formula  symmetry  method  O-site bond distance averaged over the first neighbor shell [Å]
C4H7BrINO2  Cc  HSE06 hybrid DFT  1.335